Relaxed structures from a DFT study of Sr on Zn's site in Zn4SeS3 (P-43m)

They can include metastable forms and reference structures, such as a clean host or a free molecule. Learned potentials proposed many of the starting structures, and made any amorphous part.

A periodic cell (S18Se6SrZn23), relaxed in r2SCAN:
48
Lattice="-5.4591 -5.4591 5.4591 -5.4591 5.4591 5.4591 -5.4591 0 -10.9182" pbc="T T T"
Zn -6.94 1.405 -6.826
S -7.968 -2.461 -5.73
Se -5.407 0.05 -5.515
S -8.228 2.731 -5.427
Zn -6.787 -1.316 -4.089
Zn -9.52 1.38 -4.062
Sr -9.41 -3.998 -3.972
S -2.745 -0.029 -2.772
S -10.882 2.734 -2.772
S -5.489 -2.72 -2.721
S -8.192 -0.013 -2.733
S -5.398 2.654 -2.726
S -11.173 -2.478 -2.515
Zn -12.262 1.414 -1.464
Zn -4.056 -1.407 -1.412
Zn -6.855 1.381 -1.404
Zn -6.788 -4.084 -1.322
Zn -9.55 -1.317 -1.331
Zn -9.509 3.95 -1.322
S -8.181 -2.712 -0.027
Se -5.453 -0.016 -0.018
Se -10.956 0.05 0.066
S -8.18 2.642 0.06
Zn -4.055 1.414 1.336
Zn -9.471 -4.066 1.366
Zn -12.248 -1.504 1.409
Zn -6.873 -1.378 1.385
Zn -6.858 4.023 1.404
Zn -9.531 1.39 1.469
S -5.493 -2.702 2.72
S -8.195 -0.017 2.746
S -2.72 0.048 2.652
S -5.457 2.674 2.696
S -13.394 -0.289 2.99
Zn -6.907 -4.059 4.003
Zn -4.074 -1.31 3.955
Zn -4.07 4.011 4.015
Zn -9.528 -1.409 4.054
Zn -6.864 1.394 4.061
Se -5.616 5.313 5.297
S -8.181 -2.716 5.432
S -8.233 2.688 5.449
Se -10.876 -0.031 5.521
Se -5.466 -0.008 5.453
Zn -6.952 -1.318 6.848
Zn -6.902 4.011 6.841
Zn -9.548 1.421 6.894
S -8.236 0.048 8.217

A periodic cell (S18Se6SrZn23, charge +2), relaxed in r2SCAN:
48
Lattice="-5.4591 -5.4591 5.4591 -5.4591 5.4591 5.4591 -5.4591 0 -10.9182" pbc="T T T"
Zn -6.947 -1.331 -9.429
Zn -7.145 1.122 -6.827
S -7.978 -2.621 -5.663
Se -5.299 0.104 -5.649
S -8.21 2.673 -5.477
Se -11.107 -4.793 -4.779
Zn -6.602 -1.324 -4.301
Zn -9.576 1.347 -4.088
S -11.667 -3.227 -3.236
Sr -8.924 -3.123 -3.114
S -8.092 -0.026 -2.848
S -5.422 2.655 -2.847
S -10.86 2.77 -2.83
S -2.699 -0.052 -2.699
S -13.66 0.021 -2.706
Zn -12.205 1.437 -1.518
Zn -9.409 3.985 -1.468
Zn -4.065 -1.424 -1.396
Zn -6.786 1.439 -1.44
Zn -8.922 -0.846 -0.889
Se -10.904 0.002 -0.054
S -8.08 -2.787 -0.05
Se -5.522 -0.063 -0.034
S -8.16 2.677 -0.005
Zn -12.238 -1.498 1.306
Zn -9.42 -4.098 1.399
Zn -9.515 1.415 1.409
Zn -4.186 1.371 1.364
Zn -6.868 4.037 1.393
Zn -6.809 -1.435 1.479
S -3.024 -0.13 2.727
S -8.192 0 2.707
S -10.929 2.733 2.693
S -5.539 -2.848 2.781
S -13.388 -0.206 2.791
S -5.51 2.715 2.771
Zn -3.827 3.801 3.804
Zn -9.63 -1.363 3.899
Zn -4.188 -1.541 4.104
Zn -12.083 1.226 4.098
Zn -6.885 1.363 4.109
Zn -6.989 -4.049 4.153
S -8.474 -2.734 5.318
Se -5.529 -0.088 5.499
S -8.158 2.764 5.479
Se -10.811 -0.062 5.553
Zn -7.207 -1.355 6.631
Zn -9.507 1.463 6.876

A periodic cell (S18Se6SrZn23, charge -2), relaxed in r2SCAN:
48
Lattice="-5.4591 -5.4591 5.4591 -5.4591 5.4591 5.4591 -5.4591 0 -10.9182" pbc="T T T"
Zn -6.888 1.355 -6.758
S -7.957 -2.52 -5.78
S -8.22 2.772 -5.463
Se -5.54 -0.06 -5.369
Se -10.901 0.005 -5.442
Sr -9.475 -4.1 -4.079
Zn -4.098 1.338 -4.082
Zn -9.515 1.484 -4.062
Zn -7.226 -1.768 -3.667
S -2.742 -0.017 -2.762
S -8.167 0.224 -2.724
S -10.896 2.764 -2.745
S -11.214 -2.552 -2.555
Zn -7.276 -3.623 -1.823
Zn -9.103 -1.783 -1.813
Zn -3.986 -1.409 -1.38
Zn -12.193 1.338 -1.422
Zn -6.831 1.502 -1.377
Zn -9.552 4.023 -1.252
Se -10.82 -0.081 -0.063
Se -5.463 -0.029 -0.029
S -8.172 2.684 0.089
S -8.181 -2.727 0.197
Zn -4.068 1.392 1.32
Zn -12.196 -1.441 1.372
Zn -9.509 1.303 1.391
Zn -6.819 4.093 1.361
Zn -6.848 -1.375 1.452
S -2.731 0.061 2.664
S -10.712 2.71 2.739
S -5.459 2.673 2.664
S -10.83 -2.75 2.756
S -5.453 -2.705 2.758
S -8.151 -0.004 2.787
S -13.428 -0.326 2.964
Zn -6.935 -4.024 3.983
Zn -4.049 -1.32 3.984
Zn -4.058 4 3.97
Zn -9.57 -1.322 4.106
Zn -6.848 1.416 4.076
Se -5.721 5.22 5.209
S -8.201 -2.697 5.434
Se -11.008 0.077 5.404
S -8.22 2.663 5.507
Zn -9.628 1.348 6.839
Zn -6.951 -1.328 6.861
Zn -6.923 3.997 6.897
S -8.249 0.057 8.195

A periodic cell (S18Se6SrZn23, charge -1, atomic moments summing to 0.5 μB), relaxed in r2SCAN with forces of up to 0.15 eV/Å left:
48
Lattice="-5.4591 -5.4591 5.4591 -5.4591 5.4591 5.4591 -5.4591 0 -10.9182" pbc="T T T"
Zn -6.928 1.361 -6.818
S -7.946 -2.482 -5.772
Se -10.916 -0.008 -5.459
Se -5.418 0.015 -5.475
S -8.239 2.711 -5.464
Zn -9.511 1.407 -4.053
Zn -6.834 -1.395 -4.022
Sr -9.31 -3.93 -3.871
S -2.703 -0.021 -2.75
S -10.907 2.716 -2.773
S -8.18 0.041 -2.733
S -5.375 2.655 -2.717
S -11.242 -2.497 -2.534
Zn -6.996 -3.948 -1.505
Zn -12.259 1.359 -1.473
Zn -9.473 -1.437 -1.422
Zn -4.013 -1.394 -1.398
Zn -6.867 1.431 -1.405
Zn -9.535 3.909 -1.313
Se -10.914 -0.009 0.022
Se -5.466 -0.016 -0.021
S -8.184 -2.685 0.101
S -8.176 2.647 0.094
Zn -4.081 1.412 1.334
Zn -9.467 -4.086 1.4
Zn -12.239 -1.553 1.37
Zn -6.863 -1.362 1.445
Zn -6.831 4.065 1.372
Zn -9.529 1.364 1.459
S -2.736 0.054 2.646
S -5.464 -2.705 2.737
S -5.464 2.699 2.697
S -10.848 2.757 2.741
S -8.193 0 2.783
S -13.408 -0.423 2.966
Zn -6.877 -4.055 4.026
Zn -4.063 -1.316 3.969
Zn -4.08 4.032 4.02
Zn -9.563 -1.376 4.075
Zn -6.854 1.407 4.072
S -8.208 -2.717 5.422
Se -10.969 0.067 5.423
Se -5.563 5.359 5.353
S -8.202 2.703 5.473
Zn -6.973 -1.326 6.824
Zn -9.58 1.409 6.843
Zn -6.881 4.037 6.851
S -8.264 0.05 8.182

A periodic cell (S18Se6SrZn23, charge +3, atomic moments summing to 0.7 μB), relaxed in r2SCAN:
48
Lattice="-5.4591 -5.4591 5.4591 -5.4591 5.4591 5.4591 -5.4591 0 -10.9182" pbc="T T T"
Zn -6.933 -1.369 -9.407
Zn -7.139 1.129 -6.819
S -8.001 -2.638 -5.646
Se -5.307 0.102 -5.638
S -8.209 2.677 -5.476
Se -11.117 -4.783 -4.774
Zn -6.605 -1.32 -4.284
Zn -9.571 1.354 -4.079
S -11.665 -3.241 -3.26
Sr -8.919 -3.029 -3.036
S -5.468 -2.721 -2.765
S -8.08 -0.009 -2.835
S -10.854 2.769 -2.806
S -13.651 0.01 -2.718
S -2.701 -0.047 -2.704
Zn -12.212 1.426 -1.51
Zn -4.053 -1.421 -1.392
Zn -6.773 1.447 -1.427
Zn -9.403 3.992 -1.449
Zn -8.886 -0.803 -0.844
S -8.084 -2.784 -0.035
Se -5.517 -0.069 -0.031
Se -10.909 0.001 -0.047
S -8.157 2.676 -0.004
Zn -12.247 -1.494 1.318
Zn -9.439 -4.084 1.413
Zn -9.516 1.422 1.411
Zn -4.198 1.375 1.369
Zn -6.878 4.035 1.391
Zn -6.806 -1.433 1.486
S -10.88 -2.782 2.636
S -3.006 -0.129 2.717
S -8.184 0.008 2.705
S -5.518 -2.844 2.77
S -13.418 -0.18 2.776
S -5.515 2.719 2.765
Zn -3.827 3.797 3.798
Zn -9.601 -1.355 3.912
Zn -6.99 -4.022 4.104
Zn -4.176 -1.536 4.094
Zn -12.077 1.253 4.101
Zn -6.881 1.366 4.102
S -8.46 -2.74 5.33
Se -10.824 -0.067 5.544
Se -5.501 -0.076 5.483
S -8.144 2.766 5.48
Zn -7.183 -1.332 6.612
Zn -9.497 1.454 6.863

A periodic cell (S18Se6SrZn23), relaxed in r2SCAN with forces of up to 0.30 eV/Å left:
48
Lattice="-5.4591 -5.4591 5.4591 -5.4591 5.4591 5.4591 -5.4591 0 -10.9182" pbc="T T T"
Zn -6.982 1.38 -6.834
S -7.977 -2.461 -5.778
Se -5.412 0.043 -5.529
S -8.259 2.696 -5.422
Zn -6.805 -1.317 -4.121
Zn -9.556 1.337 -4.078
Sr -9.288 -3.936 -3.866
S -2.743 -0.052 -2.753
S -10.896 2.704 -2.786
S -5.526 -2.732 -2.726
S -8.223 -0.048 -2.738
S -5.416 2.611 -2.74
S -11.241 -2.475 -2.507
Zn -12.285 1.386 -1.483
Zn -4.082 -1.42 -1.408
Zn -6.878 1.353 -1.405
Zn -9.605 -1.33 -1.324
Zn -9.537 3.913 -1.327
S -8.205 -2.743 -0.055
Se -5.481 -0.036 -0.013
Se -10.992 0.039 0.073
S -8.2 2.618 0.066
Zn -4.091 1.408 1.343
Zn -9.467 -4.098 1.367
Zn -12.268 -1.547 1.396
Zn -6.913 -1.398 1.368
Zn -6.872 4.003 1.406
Zn -9.56 1.377 1.471
S -2.757 0.03 2.641
S -5.53 -2.722 2.703
S -8.226 -0.035 2.74
S -5.474 2.675 2.721
S -13.383 -0.359 3.013
Zn -4.12 -1.334 3.935
Zn -6.895 -4.09 4.035
Zn -9.556 -1.444 4.035
Zn -4.099 4.021 4.047
Zn -12.241 1.328 4.148
Zn -6.888 1.376 4.055
S -8.217 -2.744 5.423
Se -5.505 -0.042 5.439
S -8.23 2.696 5.443
Se -5.549 5.38 5.382
Se -10.87 -0.06 5.529
Zn -7.009 -1.336 6.833
Zn -6.893 4.024 6.829
Zn -9.552 1.428 6.887
S -8.269 0.04 8.213

A periodic cell (S36Se12SrZn47), relaxed in r2SCAN:
96
Lattice="5.4591 10.9182 5.4591 5.4591 5.4591 -10.9182 -5.4591 10.9182 -5.4591" pbc="T T T"
S 2.72 21.811 -13.655
Zn 4.061 12.289 -12.312
Zn 1.394 14.888 -12.255
Se 0.003 10.939 -10.926
S 2.76 13.6 -10.882
Se 0.003 16.395 -10.946
S 2.721 19.113 -10.943
Zn 3.943 9.602 -9.513
Zn 1.403 12.328 -9.524
Zn -1.386 15.001 -9.544
Zn 4.062 14.979 -9.52
Zn 1.4 17.782 -9.519
Zn 4.045 20.446 -9.536
Zn 6.859 23.247 -9.516
S 0.057 13.701 -8.255
S 2.719 5.459 -8.18
S -0.004 8.194 -8.189
S -2.717 10.924 -8.194
S 2.662 10.98 -8.15
S 5.457 13.64 -8.19
S 2.748 16.4 -8.198
S 5.45 19.124 -8.207
S 2.722 21.845 -8.196
S 8.18 21.837 -8.194
S 5.441 24.563 -8.184
S 5.151 8.461 -7.92
Zn -1.315 12.341 -6.966
Zn 1.368 9.539 -6.851
Zn 1.418 15.005 -6.867
Zn 6.846 14.976 -6.866
Zn 4.068 17.804 -6.86
Zn 6.838 20.442 -6.872
Zn 1.402 20.46 -6.857
Zn 4.039 23.233 -6.864
Zn 3.945 6.872 -6.781
Zn 6.813 9.615 -6.761
Zn 4.045 12.347 -6.846
S -2.462 13.927 -5.766
S 2.732 2.737 -5.455
Se -0.028 10.934 -5.456
S 8.154 13.625 -5.462
Se 10.823 16.289 -5.55
Se 5.457 16.392 -5.46
Se 0.071 16.465 -5.494
S 8.173 19.124 -5.469
S 2.757 19.151 -5.468
S 2.652 8.231 -5.408
Se 5.422 10.998 -5.381
S 2.719 13.675 -5.446
Zn 1.372 6.86 -4.068
Zn -1.338 9.43 -4.066
Zn 1.399 12.321 -4.058
Zn 4.063 15 -4.052
Zn 9.486 14.957 -4.069
Zn -1.302 15.077 -4.103
Zn 1.445 17.819 -4.079
Zn 6.863 17.786 -4.055
Zn 4.082 20.463 -4.06
Zn 4.038 9.53 -4.048
Zn 6.839 12.357 -4.013
Sr -3.913 12.517 -3.913
S 2.757 5.521 -2.805
S -0.003 19.086 -2.763
S 0.028 8.136 -2.702
S 5.468 8.213 -2.741
S 2.716 10.933 -2.713
S -0.025 13.654 -2.739
S 5.447 13.685 -2.699
S 2.719 16.386 -2.738
S -2.496 10.649 -2.496
Zn 1.402 4.143 -1.517
Zn 4.059 6.882 -1.424
Zn 1.39 9.51 -1.404
Zn 4.053 12.335 -1.391
Zn 1.381 14.986 -1.412
Zn 6.859 14.996 -1.378
Zn -1.416 17.781 -1.416
Zn 4.045 17.773 -1.419
Zn 1.388 20.421 -1.432
Zn -1.327 12.29 -1.327
Se 0.001 5.426 0.002
S 2.725 8.18 -0.003
Se 5.458 10.932 0
S 2.711 13.662 -0.01
Se -0.007 16.391 -0.006
Se 5.442 16.386 -0.006
S 2.729 19.106 -0.017
Se 0.059 10.907 0.056
Zn 1.394 6.845 1.396
Zn 4.052 9.516 1.386
Zn 1.419 12.333 1.419
Zn 6.864 12.324 1.407
Zn 4.042 14.98 1.383
S 2.716 10.913 2.716
S 5.448 13.662 2.714
Zn 4.034 12.319 4.036

A periodic cell (S18Se6SrZn23), relaxed in HSE06 with forces of up to 0.12 eV/Å left:
48
Lattice="-5.4591 -5.4591 5.4591 -5.4591 5.4591 5.4591 -5.4591 0 -10.9182" pbc="T T T"
Zn -6.935 1.404 -6.827
S -7.982 -2.474 -5.716
Se -5.402 0.053 -5.518
S -8.228 2.727 -5.426
Zn -6.785 -1.309 -4.095
Zn -9.522 1.374 -4.066
Sr -9.408 -3.998 -3.97
S -2.746 -0.035 -2.773
S -10.881 2.731 -2.776
S -5.497 -2.717 -2.724
S -8.193 -0.016 -2.734
S -5.398 2.653 -2.726
S -11.16 -2.491 -2.531
Zn -12.262 1.412 -1.462
Zn -4.061 -1.407 -1.409
Zn -6.856 1.38 -1.403
Zn -9.557 -1.311 -1.329
Zn -9.511 3.951 -1.327
S -8.182 -2.708 -0.034
Se -5.457 -0.018 -0.019
Se -10.962 0.055 0.072
S -8.183 2.642 0.06
Zn -4.061 1.412 1.331
Zn -9.468 -4.066 1.363
Zn -12.248 -1.505 1.406
Zn -6.872 -1.379 1.384
Zn -6.854 4.02 1.402
Zn -9.534 1.39 1.471
S -5.492 -2.702 2.725
S -8.195 -0.018 2.747
S -2.722 0.052 2.651
S -5.454 2.673 2.702
S -13.401 -0.277 2.98
Zn -6.905 -4.063 4.004
Zn -4.076 -1.309 3.96
Zn -4.069 4.013 4.02
Zn -9.53 -1.411 4.056
Zn -12.242 1.373 4.142
Zn -6.861 1.39 4.063
Se -5.603 5.327 5.308
S -8.178 -2.717 5.435
S -8.226 2.692 5.448
Se -10.874 -0.037 5.522
Se -5.466 -0.01 5.453
Zn -6.95 -1.316 6.849
Zn -6.897 4.017 6.841
Zn -9.549 1.425 6.89
S -8.239 0.054 8.218

A periodic cell (S18Se6SrZn23, charge +1, net moment 1 μB), relaxed in HSE06 with forces of up to 0.19 eV/Å left:
48
Lattice="-5.4591 -5.4591 5.4591 -5.4591 5.4591 5.4591 -5.4591 0 -10.9182" pbc="T T T"
Zn -6.948 1.44 -6.856
S -8.064 -2.527 -5.683
Se -5.41 0.058 -5.561
S -8.227 2.762 -5.416
Zn -6.83 -1.291 -4.149
Zn -9.535 1.383 -4.084
Sr -9.248 -4.126 -3.79
S -5.48 -2.666 -2.771
S -8.211 -0.007 -2.757
S -2.718 -0.027 -2.771
S -10.879 2.755 -2.781
S -5.388 2.601 -2.733
S -11.13 -2.518 -2.596
Zn -12.321 1.442 -1.504
Zn -4.055 -1.366 -1.419
Zn -9.602 -1.282 -1.369
Zn -6.865 1.345 -1.411
Zn -6.753 -3.863 -1.287
Zn -9.517 3.907 -1.283
S -8.237 -2.665 -0.019
Se -5.459 -0.014 -0.013
Se -11.021 0.069 0.043
S -8.187 2.6 0.069
Zn -4.061 1.408 1.34
Zn -9.463 -4.107 1.353
Zn -12.194 -1.543 1.404
Zn -1.433 -1.406 1.364
Zn -6.891 -1.348 1.388
Zn -6.892 3.969 1.433
Zn -9.562 1.362 1.462
S -5.517 -2.698 2.698
S -2.728 0.049 2.664
S -5.446 2.684 2.708
S -8.216 -0.01 2.751
S -13.16 -0.352 3.217
Zn -6.882 -4.059 4.023
Zn -9.499 -1.47 4.01
Zn -4.095 -1.315 3.958
Zn -4.091 4.043 4.031
Zn -6.872 1.403 4.053
S -8.184 -2.725 5.432
Se -10.954 -0.1 5.432
Se -5.479 0.009 5.433
S -8.232 2.718 5.429
Se -5.543 5.398 5.365
Zn -6.937 -1.324 6.817
Zn -9.564 1.482 6.857
S -8.283 0.048 8.148

A periodic cell (S18Se6SrZn23, charge +2), relaxed in HSE06:
48
Lattice="-5.4591 -5.4591 5.4591 -5.4591 5.4591 5.4591 -5.4591 0 -10.9182" pbc="T T T"
Zn -6.94 -1.324 -9.436
Zn -7.136 1.126 -6.833
S -7.98 -2.621 -5.655
Se -5.299 0.109 -5.646
S -8.215 2.665 -5.472
Se -11.096 -4.784 -4.774
Zn -6.598 -1.322 -4.3
Zn -9.587 1.344 -4.083
S -11.66 -3.231 -3.256
Sr -8.92 -3.12 -3.112
S -8.1 -0.036 -2.856
S -5.47 -2.725 -2.767
S -5.423 2.661 -2.841
S -10.867 2.777 -2.828
S -13.659 0.024 -2.699
S -2.705 -0.048 -2.704
Zn -12.202 1.435 -1.512
Zn -6.788 1.432 -1.452
Zn -9.414 3.991 -1.466
Zn -4.065 -1.423 -1.395
Zn -8.914 -0.845 -0.882
S -8.074 -2.798 -0.059
Se -5.527 -0.063 -0.035
Se -10.905 0.006 -0.044
S -8.159 2.673 -0.016
Zn -12.245 -1.498 1.305
Zn -9.423 -4.09 1.397
Zn -9.514 1.42 1.408
Zn -4.2 1.371 1.371
Zn -6.877 4.038 1.386
Zn -6.806 -1.444 1.476
S -3.017 -0.123 2.721
S -8.19 -0.003 2.7
S -5.539 -2.851 2.782
S -13.393 -0.198 2.79
S -5.528 2.716 2.775
Zn -3.835 3.803 3.809
Zn -9.62 -1.366 3.908
Zn -4.184 -1.54 4.102
Zn -12.074 1.221 4.098
Zn -6.891 1.355 4.113
Zn -6.984 -4.057 4.152
S -8.47 -2.75 5.329
Se -5.525 -0.088 5.492
S -8.158 2.766 5.482
Se -10.802 -0.069 5.56
Zn -7.209 -1.346 6.624
Zn -9.502 1.463 6.883

A periodic cell (S18Se6SrZn23, charge -2), relaxed in HSE06 with forces of up to 0.11 eV/Å left:
48
Lattice="-5.4591 -5.4591 5.4591 -5.4591 5.4591 5.4591 -5.4591 0 -10.9182" pbc="T T T"
Zn -6.872 1.351 -6.755
S -7.962 -2.529 -5.766
S -8.208 2.772 -5.467
Se -5.558 -0.088 -5.36
Se -10.902 0.014 -5.441
Sr -9.469 -4.096 -4.067
Zn -4.11 1.323 -4.093
Zn -9.517 1.491 -4.067
Zn -7.221 -1.766 -3.662
S -2.744 -0.016 -2.761
S -8.172 0.223 -2.726
S -10.904 2.765 -2.738
S -11.205 -2.555 -2.565
Zn -7.264 -3.641 -1.804
Zn -9.105 -1.782 -1.806
Zn -3.987 -1.412 -1.38
Zn -12.189 1.33 -1.414
Zn -6.833 1.506 -1.382
Zn -9.552 4.017 -1.248
Se -10.802 -0.105 -0.085
Se -5.463 -0.022 -0.033
S -8.168 2.686 0.097
S -8.188 -2.726 0.199
Zn -4.066 1.401 1.318
Zn -1.466 -1.455 1.441
Zn -12.186 -1.438 1.366
Zn -6.846 -1.373 1.45
Zn -9.521 1.293 1.38
Zn -6.816 4.103 1.364
S -10.826 -2.749 2.75
S -2.733 0.068 2.672
S -10.715 2.706 2.738
S -5.458 2.682 2.673
S -5.449 -2.709 2.755
S -8.158 -0.002 2.785
S -13.431 -0.329 2.959
Zn -6.935 -4.025 3.983
Zn -4.049 -1.319 3.993
Zn -4.05 4.006 3.976
Zn -9.582 -1.315 4.107
Zn -6.851 1.418 4.077
Se -5.717 5.224 5.214
S -8.204 -2.692 5.426
Se -11.032 0.098 5.386
S -8.217 2.667 5.509
Zn -9.626 1.345 6.833
Zn -6.949 -1.327 6.852
S -8.242 0.057 8.193

A periodic cell (S18Se6SrZn23, charge -1, net moment 1 μB), relaxed in HSE06 with forces of up to 0.10 eV/Å left:
48
Lattice="-5.4591 -5.4591 5.4591 -5.4591 5.4591 5.4591 -5.4591 0 -10.9182" pbc="T T T"
Zn -6.921 1.366 -6.826
S -7.957 -2.493 -5.747
Se -10.916 0 -5.459
Se -5.423 0.012 -5.478
S -8.232 2.713 -5.469
Zn -9.507 1.405 -4.054
Zn -6.832 -1.4 -4.014
Sr -9.325 -3.962 -3.886
S -10.913 2.705 -2.763
S -8.177 0.033 -2.731
S -2.705 -0.023 -2.743
S -5.381 2.654 -2.715
S -11.209 -2.501 -2.54
Zn -7.018 -3.901 -1.534
Zn -12.267 1.348 -1.455
Zn -9.445 -1.45 -1.414
Zn -4.007 -1.395 -1.386
Zn -6.863 1.423 -1.405
Zn -9.534 3.911 -1.315
Se -10.904 -0.017 0.018
Se -5.466 -0.019 -0.018
S -8.18 -2.684 0.123
S -8.172 2.643 0.084
Zn -4.07 1.415 1.328
Zn -9.472 -4.097 1.403
Zn -12.233 -1.545 1.366
Zn -6.836 4.071 1.362
Zn -6.855 -1.358 1.459
Zn -9.521 1.354 1.452
S -2.732 0.047 2.647
S -5.464 -2.707 2.745
S -5.461 2.702 2.683
S -10.829 2.766 2.731
S -8.181 0.007 2.79
S -13.411 -0.405 2.959
Zn -6.891 -4.042 4.027
Zn -4.061 -1.321 3.975
Zn -4.078 4.026 4.016
Zn -9.579 -1.359 4.072
Zn -6.85 1.424 4.074
Se -5.58 5.352 5.338
S -8.214 -2.696 5.421
Se -10.994 0.073 5.406
S -8.208 2.699 5.483
Zn -6.968 -1.323 6.834
Zn -9.601 1.4 6.837
Zn -6.88 4.028 6.855
S -8.27 0.05 8.182

A periodic cell (S18Se6SrZn23, charge +3, net moment 1 μB), relaxed in HSE06:
48
Lattice="-5.4591 -5.4591 5.4591 -5.4591 5.4591 5.4591 -5.4591 0 -10.9182" pbc="T T T"
Zn -6.96 -1.45 -9.353
Zn -7.134 1.117 -6.782
S -8.033 -2.679 -5.603
Se -5.298 0.095 -5.639
S -8.212 2.682 -5.473
Se -11.167 -4.773 -4.758
Zn -6.599 -1.33 -4.294
Zn -9.566 1.346 -4.074
S -11.645 -3.262 -3.275
Sr -8.894 -2.966 -2.982
S -5.475 -2.723 -2.754
S -8.076 -0.014 -2.839
S -10.854 2.747 -2.788
S -13.643 0.011 -2.712
S -2.711 -0.048 -2.717
Zn -12.213 1.416 -1.477
Zn -9.397 3.999 -1.463
Zn -4.065 -1.416 -1.389
Zn -6.771 1.462 -1.448
Zn -8.84 -0.763 -0.8
S -8.063 -2.786 -0.037
Se -5.524 -0.053 -0.038
Se -10.897 -0.003 -0.034
S -8.165 2.675 -0.014
Zn -12.258 -1.475 1.321
Zn -9.441 -4.074 1.394
Zn -9.523 1.424 1.422
Zn -4.216 1.368 1.373
Zn -6.884 4.03 1.379
Zn -6.791 -1.427 1.484
S -10.883 -2.774 2.622
S -13.484 -0.135 2.72
S -2.985 -0.112 2.717
S -8.183 -0.004 2.706
S -5.485 -2.829 2.755
S -5.524 2.718 2.762
Zn -3.829 3.795 3.792
Zn -9.601 -1.373 3.913
Zn -7.01 -3.973 4.009
Zn -4.148 -1.534 4.106
Zn -12.084 1.216 4.092
Zn -6.882 1.358 4.097
S -8.437 -2.758 5.345
Se -10.817 -0.083 5.543
Se -5.49 -0.069 5.47
S -8.149 2.763 5.473
Zn -7.177 -1.298 6.59
Zn -9.492 1.433 6.851

A periodic cell (S18Se6SrZn23, charge +2), relaxed in DD-RSH-CAM with forces of up to 0.14 eV/Å left:
48
Lattice="-5.4591 -5.4591 5.4591 -5.4591 5.4591 5.4591 -5.4591 0 -10.9182" pbc="T T T"
Zn -6.927 -1.313 -9.445
Zn -7.144 1.121 -6.833
Se -5.288 0.122 -5.66
S -7.984 -2.629 -5.64
S -8.224 2.665 -5.469
Se -11.061 -4.763 -4.751
Zn -6.588 -1.312 -4.31
Zn -9.588 1.339 -4.081
S -11.655 -3.226 -3.255
Sr -8.919 -3.1 -3.091
S -8.1 -0.047 -2.867
S -5.423 2.662 -2.852
S -5.486 -2.721 -2.766
S -10.866 2.783 -2.832
S -2.704 -0.057 -2.7
S -13.661 0.029 -2.689
Zn -12.201 1.439 -1.512
Zn -6.787 1.431 -1.469
Zn -9.41 3.994 -1.472
Zn -4.073 -1.426 -1.395
Zn -8.895 -0.829 -0.867
S -8.073 -2.806 -0.07
Se -10.907 0.004 -0.053
Se -5.54 -0.066 -0.037
S -8.162 2.663 -0.024
Zn -12.248 -1.495 1.295
Zn -9.412 -4.093 1.397
Zn -9.529 1.424 1.409
Zn -4.212 1.372 1.373
Zn -6.881 4.031 1.381
Zn -6.806 -1.459 1.477
S -3.024 -0.13 2.713
S -8.191 -0.003 2.689
S -5.542 -2.867 2.785
S -13.394 -0.185 2.777
S -5.536 2.721 2.784
Zn -3.862 3.83 3.837
Zn -9.621 -1.366 3.902
Zn -4.186 -1.551 4.107
Zn -12.067 1.212 4.105
Zn -6.892 1.347 4.112
Zn -6.973 -4.077 4.165
S -8.473 -2.763 5.324
Se -5.524 -0.094 5.495
S -8.151 2.772 5.477
Se -10.79 -0.077 5.571
Zn -7.221 -1.342 6.621
Zn -9.492 1.47 6.884

A periodic cell (S18Se6SrZn23), relaxed in DD-RSH-CAM with forces of up to 0.12 eV/Å left:
48
Lattice="-5.4591 -5.4591 5.4591 -5.4591 5.4591 5.4591 -5.4591 0 -10.9182" pbc="T T T"
Zn -6.939 1.404 -6.828
S -7.983 -2.471 -5.715
Se -5.402 0.055 -5.524
S -8.229 2.73 -5.425
Zn -6.782 -1.306 -4.095
Zn -9.522 1.371 -4.067
Sr -9.396 -3.99 -3.959
S -2.744 -0.036 -2.772
S -10.88 2.734 -2.778
S -5.499 -2.716 -2.722
S -8.193 -0.017 -2.735
S -5.395 2.648 -2.724
S -11.159 -2.488 -2.53
Zn -12.26 1.413 -1.464
Zn -4.062 -1.406 -1.409
Zn -6.858 1.379 -1.404
Zn -9.556 -1.308 -1.326
Zn -9.511 3.946 -1.323
S -8.181 -2.708 -0.035
Se -5.457 -0.016 -0.019
Se -10.965 0.055 0.071
S -8.181 2.638 0.063
Zn -4.061 1.412 1.331
Zn -9.465 -4.067 1.361
Zn -12.245 -1.51 1.405
Zn -6.875 -1.376 1.383
Zn -6.853 4.02 1.401
Zn -9.537 1.39 1.474
S -2.72 0.051 2.649
S -5.497 -2.702 2.721
S -8.196 -0.017 2.749
S -5.456 2.673 2.703
S -13.4 -0.28 2.981
Zn -6.905 -4.063 4.004
Zn -4.08 -1.309 3.955
Zn -4.069 4.01 4.018
Zn -9.532 -1.41 4.055
Zn -12.241 1.373 4.143
Zn -6.86 1.389 4.064
Se -5.604 5.325 5.307
S -8.18 -2.718 5.432
S -8.227 2.692 5.445
Se -10.872 -0.035 5.524
Se -5.467 -0.012 5.454
Zn -6.955 -1.316 6.847
Zn -6.898 4.013 6.841
Zn -9.547 1.427 6.892
S -8.239 0.054 8.222
